According to r2SCAN, an In atom (bonded to 5 O; 2.29 Å from the defect) at an O vacancy (charge +2; the missing O was bonded to 1 In, 1 Ga and 1 Zn; nearest metals Zn at 1.7 Å, In at 2.3 Å, Ga at 2.3 Å, Ga at 3.3 Å and Zn at 3.5 Å) in low-density a-InGaZnO4 (ρ = 4.75 g/cm³) (remark: not checked against measurements; a learned potential made the glass; without the cell's charged background, about 0.2 eV higher per unit of positive charge; with the core hole its sign may differ) has an initial-state In 1s binding-energy shift (relative to its element's mean in the defect-free film) of 0.80 eV and an initial-state In 1s binding-energy shift (relative to the same atom without the defect) of 0.27 eV.